First-principles data

## ordered In₀.₅Ga₁.₅O₃ in Cm, #8
GFN1-xTB (tight binding) results
volume: 12 Å³/atom